{"compound": "H2O adsorbed on fluorinated bixbyite In2O3(111), with 10.1 F per nm²", "system": "coverage 0.56 per nm², intact", "method": "r2SCAN+rVV10", "remark": "one of several forms of this termination; a bond of the surface opens", "deformation energy of the surface [eV]": 0.46, "deformation energy of the adsorbate [eV]": 0.05, "interaction energy of the deformed adsorbate and surface [eV]": -1.93, "nonlocal dispersion term of the adsorption energy [eV]": -0.15, "zero-point energy change on adsorption [eV]": 0.12, "highest harmonic wavenumber of the adsorbate [cm-1]": 3791}
{"compound": "gas-phase reaction In(OtBu)3 → In(OH)(OtBu)2 + Me2C=CH2", "method": "transition-state theory on CCSD(T)//PBE0-D3(BJ)", "remark": "not checked against measurements", "log10 of the high-pressure rate constant in s⁻¹ (200 °C)": -13.2, "log10 of the high-pressure rate constant in s⁻¹ (300 °C)": -8.3, "log10 of the high-pressure rate constant in s⁻¹ (400 °C)": -4.8}
{"compound": "an O vacancy with added S near the interface of amorphous SiO2 on amorphous InGaZnO4", "system": "1.3 Å into the amorphous InGaZnO4 from interface 1", "method": "hybrid DFT (HSE06)", "remark": "one site in one model; the glass itself may hold the carrier; includes a wider rearrangement of the stack; this method missed its lab check", "transition level above valence band of amorphous InGaZnO4 (+4/+2) [eV]": 1.68, "transition level above valence band of amorphous InGaZnO4 (+2/0) [eV]": 1.79}
{"compound": "cubic GaAs", "system": "Ga antisite on the As site (Ga_As), charge +1, spin 3/2, about Td symmetry, nucleus: Ga with 4 Ga at 2.56 to 2.59 Å, part of the defect and with the most spin", "method": "DD-PBE0 on HSE06 geometries", "remark": "the ground state is unsure", "net spin on the atom (in its Voronoi cell) [electrons]": 0.693}
{"compound": "N-doped amorphous In-Ga-O (one N_O, In:Ga = 2:1)", "system": "at an O site with original bond lengths of 1.92 and 1.94 Å (Ga–O) and 2.06 Å (In–O), EF at the CBM, relative to ½N₂ and ½O₂", "method": "DFT (r2SCAN)", "remark": "a learned potential made the glass; not checked against measurements, and a related check on crystals missed; a single hole may be bound too weakly; one site in one model", "formation energy (charge 0) [eV]": 4.15}
{"compound": "reaction 2 Al(CH3)2Cl(g) + 1/2 [CoCl2]2(g) + H2(g) → Co(s) + 2 Al(CH3)Cl2(g) + 2 CH4(g)", "method": "RPBE//rev-vdW-DF2", "remark": "this method missed its lab check, putting depositions too far uphill", "electronic reaction energy [eV]": -3.75, "reaction free energy with each gas at 1 bar (200 °C) [eV]": -3.55, "reaction free energy with each gas at 1 bar (300 °C) [eV]": -3.55, "reaction free energy with each gas at 1 bar (400 °C) [eV]": -3.53}
{"compound": "InGaZnO₄ (amorphous, low density, 5.53 g/cm³)", "system": "Ga atom (bonded to 4 O at 1.81 to 1.90 Å), defect-free, melt-quenched sample 4", "method": "LAK on r2SCAN geometries", "remark": "such values missed their lab check; a learned potential made the glass", "quadrupole coupling C_Q of ⁷¹Ga [MHz]": 15.1}
{"compound": "the reaction CCHCCHO* → CCHO* + CHC* on Mo(321)", "method": "optB88-vdW//rev-vdW-DF2", "remark": "the same calculation in rev-vdW-DF2 missed its lab check", "activation barrier from the adsorbed reactant [eV]": 0.63}
{"compound": "loss of one I atom from adsorbed SiICH₂CHCH₂ to the surface, forming SiCH₂CHCH₂* and I*, on Si-terminated NiSi₂(111)", "method": "harmonic transition-state theory on rev-vdW-DF2", "remark": "this method missed its lab check on barriers", "log10 of the forward rate constant in s⁻¹ (200 °C)": 10.4, "log10 of the forward rate constant in s⁻¹ (300 °C)": 10.7, "log10 of the forward rate constant in s⁻¹ (400 °C)": 11.0, "log10 of the backward rate constant in s⁻¹ (300 °C, per site at unit coverages)": 10.6}
{"compound": "one adsorbed In atom on the bare (100) surface of TiN", "method": "r2SCAN+rVV10", "remark": "the program warned about an electronic state", "distance to the nearest N atom (at its lowest site) [Å]": 2.29, "height above the clean surface's outermost atom (at its lowest site) [Å]": 2.23, "Bader charge (at its lowest site) [e]": -0.01, "magnitude of its Hirshfeld spin moment (at its lowest site) [μB]": 0.00}
{"compound": "additional C atom in a-Ti₄₂Si₈N₅₀", "system": "in one cell, at the highest saddle of the easiest endless path, with nearby atoms N 1.86, Ti 1.98, Ti 2.00, Ti 2.10, Ti 2.50 Å away, without zero-point energy", "method": "RPBE on rescaled r2SCAN geometries", "remark": "not checked against measurements; the glass itself settled at a saddle, which makes this unsure; for H in metallic glasses such barriers are mostly above the measured ones; a learned potential made the glass", "activation energy of permeation (per atom, from diamond) [eV]": 3.19, "activation energy of diffusion [eV]": 3.20}
{"compound": "N_O in amorphous In-Ga-Zn-O (In:Ga:Zn = 1:4:1)", "system": "O site, d(Ga–O) = 1.85, 1.91, 2.01 Å in the defect-free cell", "method": "hybrid DFT (HSE06)", "remark": "a learned potential made the glass; not checked against measurements, and a related check on crystals missed; the RPA puts such levels lower in energy; one site in one model", "transition level below conduction band (+1/-1) [eV]": 0.61}
{"compound": "pyrrole adsorbed on amorphous SiO2 with 4.1 Si-CH3 per nm²", "system": "coverage 0.69 per nm², intact", "method": "r2SCAN+rVV10", "remark": "one small patch, and a learned potential made the glass", "shortest nonbonded distance from adsorbate C to surface H [Å]": 2.69}
{"compound": "aqueous cleavage of the Al-N bond of [Al(OH)3-NH2]⁻ (a cluster model of AlN in an alkali) by acid hydrolysis with H3O⁺", "system": "hydrolytic pathway, 1 M etchant, 3 added explicit waters", "method": "LC-ωPBE-D3(BJ)/SMD//B3LYP-D4", "remark": "this method missed its lab check; the change with temperature is unreliable; the metal has fewer neighbors than in many solids, so may react far more easily than its film; the metal may hold too few waters; ωB97M-V's barriers on metals are below measured ones", "log10 of the Eyring rate per bond in s⁻¹ (80 °C, 1 mol/L of etchant)": 8.4, "log10 of the Eyring rate per bond in s⁻¹ (160 °C, 1 mol/L of etchant)": 9.5}
{"compound": "CoSi", "space_group": "P2₁3", "system": "interstitial C diffusion, C surrounded by 2 Co and 2 Si at the rate-determining saddle point for three-dimensional diffusion", "method": "DFT (r2SCAN)", "Bader charge of C [e]": -1.54, "Bader volume of C [Å³]": 9.3}
{"compound": "Sn at the coincidence interface of Cu(111) with bcc Ta(110)", "system": "substituting on the most open Cu site, one solute atom per 0.78 nm², matched at 14:10 surface cells, rotated by 10.2°, Ta strained by 3.1% and -2.7%", "method": "DFT (r2SCAN)", "remark": "not checked against measurements; an idealized interface, with no sites tried inside the Ta", "segregation energy from a substitutional site in bulk Cu (negative if bound) [eV]": -0.49}